DFT results

## Cs4K2SbP [P-6m2], +1% uniaxial strain along [0001]
r2SCAN results
energy relative to the unstrained cell: 0.221 meV/atom
uniaxial stress, positive in tension: 0.181 GPa

## Ag$_2$CuAl$_5$ [Cmmm, no. 65], -2.25% (010) biaxial strain, out-of-plane dimension fixed
r2SCAN results
remark: doubtful
energy relative to the unstrained cell: 13.95 meV/atom

## Co$_2$Ni$_2$Cu$_3$ [Imm2, no. 44], -1.5% [001] uniaxial strain
EAM (force field) results
energy relative to the unstrained cell: 1.656 meV/atom
uniaxial stress, positive in tension: -3.233 GPa

## Cd$_6$S$_2$SeTe$_3$ [P3m1, no. 156], (10$\bar{1}$0) in-plane biaxial strain of -1.6%
SOGGA11 results
energy relative to the unstrained cell: 4.169 meV/atom
mean in-plane stress, positive in tension: -0.979 GPa

## Cs$_3$Ag$_2$I [P4/mmm, no. 123], +3% uniaxial deformation along [100], cell otherwise fixed
r2SCAN results
energy relative to the unstrained cell: 2.048 meV/atom
uniaxial stress, positive in tension: 0.519 GPa

## Sr$_5$Ag [P4/mmm, no. 123], (100) in-plane biaxial strain of +2%
r2SCAN results
remark: doubtful
energy relative to the unstrained cell: 4.636 meV/atom

## Mg$_3$Pb$_4$S$_3$Se$_4$ [R3m, no. 160], [11$\bar{2}$0], [0001] shear strain component = +1.12%
r2SCAN results
energy relative to the unstrained cell: 0.394 meV/atom
shear stress: 0.465 GPa

## CuMnO$_2$ [P$\bar{1}$, no. 2], (001) in-plane biaxial strain of +1%
SevenNet-0 (machine-learned potential) results
energy relative to the unstrained cell: 1.047 meV/atom
mean in-plane stress, positive in tension: 1.353 GPa